- antipolar Pbca-HfO2 with 6.25% of the host cations replaced by lutetium and 1.56% of the oxygen sites left vacant to compensate, clamped to the polar phase's (111) plane at 0% biaxial strain, in its own lowest orientation, one quasi-random Hf30Lu2O63 cell: r2SCAN+rVV10 (remark: not checked against measurements) energy relative to the polar o-phase (Pca2_1) film -15.3 meV per formula unit
- Hf0.5Zr0.5O2 (polar orthorhombic Pca2₁) doped with Sc on 12.5% of the cation sublattice and charge-balanced by vacancies on 3.12% of O sites, clamped to the polar phase's (111) plane at +2% biaxial strain, in its own lowest orientation, one quasi-random Hf14Zr14Sc4O62 cell: HSE06 on r2SCAN+rVV10 geometries (remark: not checked against measurements; the polar phase is strongly distorted; the best-oriented polar phase is strongly distorted) energy relative to the polar o-phase (Pca2_1) film 0.0 meV per formula unit
- HfO2 (polar orthorhombic Pca2₁) doped with Be on 3.12% of the cation sublattice and charge-balanced by vacancies on 1.56% of O sites, clamped to the polar phase's (111) plane at -2% biaxial strain, in its own lowest orientation, one quasi-random Hf31BeO63 cell: DFT (r2SCAN) (remark: not checked against measurements) energy relative to the polar o-phase (Pca2_1) film 0.0 meV per formula unit
- polar orthorhombic (Pca21) HfO2 with Sc on 6.25% of the cation sites and compensating vacancies on 1.56% of the O sites, clamped to the polar phase's (111) plane at -1% biaxial strain, in its own lowest orientation, one quasi-random Hf30Sc2O63 cell: HSE06 on r2SCAN+rVV10 geometries (remark: not checked against measurements) energy relative to the polar o-phase (Pca2_1) film -0.9 meV per formula unit
- antipolar Hf0.5Zr0.5O2, orthorhombic, SG 61 (Pbca), clamped to the polar phase's (011) plane at -2% biaxial strain, in its own lowest orientation, one quasi-random Hf16Zr16O64 cell: DFT (r2SCAN) (remark: not checked against measurements) energy relative to the polar o-phase (Pca2_1) film -17.6 meV per formula unit
- antipolar orthorhombic (Pbca) HfO2 with Y on 6.25% of the cation sites and compensating vacancies on 1.56% of the O sites, clamped to the polar phase's (001) plane at -3% biaxial strain, in its own lowest orientation, one quasi-random Hf30Y2O63 cell: DFT (LDA) (remark: not checked against measurements) energy relative to the polar o-phase (Pca2_1) film -81.1 meV per formula unit
- polar orthorhombic (Pca21) Hf0.5Zr0.5O2 with Mg on 6.25% of the cation sites and compensating vacancies on 3.12% of the O sites, clamped to the polar phase's (001) plane at 0% biaxial strain, in its own lowest orientation, one quasi-random Hf15Zr15Mg2O62 cell: DFT (LDA) (remark: not checked against measurements) energy relative to the polar o-phase (Pca2_1) film 0.0 meV per formula unit
- antipolar ZrO2, orthorhombic, SG 61 (Pbca), clamped to the polar phase's (101) plane at 0% biaxial strain, in its own lowest orientation: DFT (r2SCAN) (remark: not checked against measurements) energy relative to the polar o-phase (Pca2_1) film -8.9 meV per formula unit
- Ti-substituted HfO2 (monoclinic, P21/c) with a Ti cation fraction of 12.5%, clamped to the polar phase's (111) plane at 0% biaxial strain, in its own lowest orientation, one quasi-random Hf28Ti4O64 cell: HSE06 on r2SCAN+rVV10 geometries (remark: not checked against measurements; the monoclinic phase is strongly distorted) energy relative to the polar o-phase (Pca2_1) film -19.3 meV per formula unit
- HfO2 (polar orthorhombic Pca2₁) doped with Mg on 3.12% of the cation sublattice and charge-balanced by vacancies on 1.56% of O sites, clamped to the polar phase's (001) plane at +2% biaxial strain, in its own lowest orientation, one quasi-random Hf31MgO63 cell: DFT (r2SCAN) (remark: not checked against measurements) energy relative to the polar o-phase (Pca2_1) film -15.3 meV per formula unit
- tetragonal (P42/nmc) phase of Hf0.5Zr0.5O2 doped with Ga on 12.5% of cation sites, with 3.12% of the O sites vacant for charge compensation, clamped to the polar phase's (001) plane at -2% biaxial strain, in its own lowest orientation, one quasi-random Hf14Zr14Ga4O62 cell: DFT (PBEsol) (remark: the same calculation in r2SCAN+rVV10 missed its lab check; the tetragonal cell is distorted, and is tetragonal only on average) energy relative to the polar o-phase (Pca2_1) film -40.9 meV per formula unit
- Ce-doped t-HfO2 (P42/nmc, 12.5% Ce on cation sites), clamped to the polar phase's (111) plane at -2% biaxial strain, in its own lowest orientation, one quasi-random Hf28Ce4O64 cell: r2SCAN+rVV10 (remark: this method missed its lab check; the tetragonal cell is distorted, and is tetragonal only on average) energy relative to the polar o-phase (Pca2_1) film 27.5 meV per formula unit